First-principles data

Cd1 Pb1 S2 (R-3m) was studied in r²SCAN, where its Pb-site Vzz equals -1.14 ×10²¹ V/m², its EFG asymmetry (Pb) equals 0.00, its Cd-site Vzz equals 1.60 ×10²¹ V/m², its EFG asymmetry (Cd) equals 0.00, its S-site Vzz equals 0.23 ×10²¹ V/m² and its EFG asymmetry (S) equals 0.00.
Within r²SCAN+rVV10, Ba1 La1 Ni1 S3 (Cmcm) is found to have a shortest Ni–S distance of 2.32 Å, a shortest La–S distance of 2.83 Å and a shortest Ba–S distance of 3.18 Å.
Ba3 Li1 O6 Ru1 (R-3c) was studied in r²SCAN, where its calculated smallest direct gap equals 1.64 eV.
Mo1 Ti6 V2 (P-1) was studied in r²SCAN, where its second-order elastic constant C44 equals 39.0 GPa, its second-order elastic constant C55 equals 48.3 GPa, its second-order elastic constant C66 equals 45.3 GPa, its second-order elastic constant C14 equals -6.4 GPa, its second-order elastic constant C15 equals -2.8 GPa and its second-order elastic constant C16 equals -3.5 GPa.
Within r²SCAN shifted to the HSE06 gap, LiPbScO4 (Imma) is found to have a refractive index for 589 nm light polarised parallel to the a-axis of 2.10, a refractive index nb at 589 nm of 2.11 and a c-axis refractive index at 589 nm of 2.13.
BaPbGa4O8 (Imm2) was studied in r²SCAN, where its mh* along a equals 4.8 mₑ, its effective mass of holes in the b direction equals 5.0 mₑ and its hole effective mass along the c axis equals 10 mₑ.
Mo1 Ru1 V6 (Amm2) was studied in r²SCAN, where its absorption cross section per unit volume of a small sphere in water from 400 to 700 nm equals 9.7 μm²/μm³ and its absorption cross section per unit volume of a small sphere in water from 700 to 1350 nm equals 3.5 μm²/μm³.
Within r²SCAN, Pt1 Rh1 Zn1 Zr1 (I-4m2) is found to have a color coordinate L* of 77, an a* value of 0.00, a CIELAB b* of 1 and a metric chroma C*ab of 1.
Y2Cu3AgGe4 (P-4m2) was studied in r²SCAN, where its atomic volume equals 17.5 A^3/atom.
C28H22CuN4O6 (P-1) was studied in r²SCAN+rVV10, where its convex hull distance ΔE_hull equals 240 meV/atom, its cohesive energy per atom equals 5.21 eV atom⁻¹ and its ρ equals 1.63 g/cc.
Ag1 Au2 F8 (P-1) was studied in HSE06, where its largest unsigned sphere-projected magnetic moment among silver sites equals 0.62 μB.
Within r²SCAN+rVV10, Ba6 O2 Sb3 (I4/mmm) is found to have an average Bader volume of Ba of 29.2 Å³, an average Bader volume of Sb of 58.7 Å³ and an average Bader volume of O of 18.6 Å³.